Computed values

According to r²SCAN, Ti$_{3}$Co$_{2}$Pd (space group P4/mmm) has a magnitude of the Pd quadrupole coupling constant of 28.3 MHz and a highest NQR transition frequency for Pd of 8.50 MHz.

At the r²SCAN level, SrCu3In3 (space group Pmmn) shows a Sr 4d projected DOS at the Fermi level (states/eV per Sr atom) of 0.37, a Cu 3d projected DOS at the Fermi level (states/eV per Cu atom) of 0.077, an In 5s projected DOS at the Fermi level (states/eV per In atom) of 0.062 and an In 5p projected DOS at the Fermi level (states/eV per In atom) of 0.36.

At the r²SCAN+rVV10 level, Eu$_{8}$(CN)(CN$_{2}$)$_{3}$I$_{9}$ (space group P3m1) shows a C–N nearest-neighbor distance of 1.18 Å, a Eu–N nearest-neighbor distance of 2.52 Å and a Eu–I nearest-neighbor distance of 3.30 Å.

At the r²SCAN+rVV10 level, Ga2Te3 (space group P21/c) shows an elastic constant C$_{46}$ of 1.3 GPa.

According to r²SCAN, GeO$_{2}$ (space group I4/m) has a shear modulus of elasticity of 61.6 GPa, an elastic modulus (E) of 162 GPa, a lateral contraction ratio ν of 0.32, a mass per unit volume of 5.10 g/cm³, a bulk modulus of 142 GPa and an elastic anisotropy index Aᵁ of 4.9. When GeO2 (amorphous) is measured, the Young's modulus is 43.1 GPa and the Poisson's ratio is 0.214 (glass). When GeO2 (phase not stated) is measured, the density is 4.228 g/cm³ (298 K). When GeO2 (rutile structure, P42/mnm) is measured, the shear modulus is 150.8 GPa (298 K, isotropic average). When GeO2 (rutile type, P42/mnm) is measured, the bulk modulus is 250 GPa.

At the r²SCAN+U level, Ni3Mn(PO4)4 (space group Pm) shows a magnetic moment on the manganese atom of 2.75 μ_B.

At the r²SCAN+rVV10 level, NaCeP2Se6 (space group P21/c) shows a formation energy per atom of -0.92 eV per atom.

At the r²SCAN+U level, NiIr$_{2}$F$_{9}$ (space group P321) shows an elastic constant C$_{11}$ of 63.3 GPa, an elastic constant C$_{12}$ of 6.6 GPa, an elastic constant C$_{13}$ of 43.7 GPa, an elastic constant C$_{33}$ of 127 GPa, an elastic constant C$_{44}$ of 48.3 GPa and an elastic constant C$_{14}$ of -23.5 GPa.

At the r²SCAN shifted to the HSE06 gap level, Cs2S2O8 (space group P21/c) shows an index of refraction along b at a wavelength of 589 nm of 1.54, a n(589 nm) at 55° from c of 1.54 and a refractive index for 589 nm light polarised at an angle of 20° to the a-axis of 1.63.

According to r²SCAN+rVV10, NaLiZn$_{2}$Br$_{6}$ (space group C2/c) has a Zn–Br nearest-neighbor distance of 2.36 Å, a Li–Br nearest-neighbor distance of 2.63 Å and a Na–Br nearest-neighbor distance of 2.86 Å.

According to r²SCAN, Sr$_{2}$Mg$_{4}$AgAu$_{3}$ (space group P$\bar{4}$m2) has a ⟨V$_{Bader}$⟩(Sr) of 21.1 Å^3, a ⟨V$_{Bader}$⟩(Mg) of 7.9 Å^3, a ⟨V$_{Bader}$⟩(Ag) of 32.5 Å^3 and a ⟨V$_{Bader}$⟩(Au) of 44.7 Å^3.

At the r²SCAN level, AgPdSe3 (space group C2/m) shows an interband imaginary permittivity ε″ at 3 eV of 7.0 and an interband imaginary permittivity ε″ at 5 eV of 6.0.

At the r²SCAN+rVV10 level, Rb2Y2ZrSe6 (space group C2/m) shows a m*$_{DOS}$ (electrons) of 1.2 mₑ, a N$_{C}$ (300 K) of 3.3e+19 per cm³, an energy offset of the second conduction band from the first of 0.25 eV, a m$_{h}$* of 0.68 mₑ, a m*$_{DOS}$,h of 1.5 mₑ and an effective density of states at the valence band edge at 300 K of 4.8e+19 per cm³.

According to r²SCAN+rVV10, C$_{28}$H$_{29}$ClCuN$_{3}$O$_{4}$ (space group P1) has a H–C nearest-neighbor distance of 1.08 Å, a N–C nearest-neighbor distance of 1.35 Å, a first-neighbor distance r(C–C) of 1.38 Å, an O–Cl nearest-neighbor distance of 1.45 Å and a N–Cu nearest-neighbor distance of 2.00 Å.

At the r²SCAN+rVV10 level, monoclinic Na3RuCl7 (sodium ruthenium chloride) (space group Cm, #8) shows a Ru–Cl nearest-neighbor distance of 2.32 Å and a Na–Cl nearest-neighbor distance of 2.57 Å.

At the HSE level, CsNaCdS$_{2}$ (space group I$\bar{4}$m2) shows a calculated E$_{gap}$ of 2.76 eV.

According to r²SCAN, Sc3Ni4 (space group R-3) (remark: metallic, and in good metals electrons carry most of the heat) has a B/G of 3.85, a speed of longitudinal sound waves of 5.18 km/s, a transverse acoustic velocity of 2.28 km/s, a mean sound speed of 2.57 km/s, a Debye characteristic temperature of 311 K and a κ$_{min}$ of 0.90 W/m-K.

According to r²SCAN, BaH2TeO2F4 (space group Pmn21) has an energy above the hull (EAH) of 38 meV per atom, a cohesive energy (E$_{coh}$) of 4.09 eV per atom, a mass per unit volume of 4.56 g/cm³ and a DFT+SOC formation energy of -2.263 eV per atom.

According to r²SCAN+rVV10, RbNaZrTe$_{3}$ (space group C2/c) has a tellurium 5p band centre (filled states only, valence band top at zero) of -1.90 eV.

According to r²SCAN, Ag$_{2}$Ga$_{2}$Al$_{3}$ (space group P$\bar{1}$) has a reflectivity at 450 nm of 78 %, a reflectivity at 550 nm of 79 %, a reflectivity at 633 nm of 80 % and a reflectivity at 650 nm of 80 %.

According to r²SCAN+U shifted to the HSE06 gap, Na2MnU2(C2O4)6·4H2O (space group P-1) has a refractive index at 589 nm for light polarized at 28° to b of 1.66, a refractive index for 589 nm light polarised at an angle of 47° to the a-axis of 1.68 and a n(589 nm) at 25° from c of 1.74.

At the HSE level, C8H4N2 (space group Pmn21) shows a calculated min. direct gap of 4.41 eV and a bandgap calculated with spin–orbit coupling (SOC) of 4.29 eV.

According to r²SCAN+rVV10, C$_{7}$H$_{20}$ClO$_{2}$PSi$_{2}$ (space group P$\bar{1}$) has a cell volume per atom of 9.7 A^3/atom.

At the r²SCAN+U level, Zn$_{2}$NpO$_{2}$(PO$_{4}$)$_{2}$ (space group C2/m) shows a principal component of the electric field gradient at the zinc site of 8.06 ×10²¹ V/m², a η$_{Q}$(Zn) of 0.17, a magnitude of the Zn quadrupole coupling constant of 23.8 MHz, a highest NQR transition frequency for Zn of 7.09 MHz, a principal component of the electric field gradient at the phosphorus site of 0.41 ×10²¹ V/m² and a η$_{Q}$(P) of 0.04.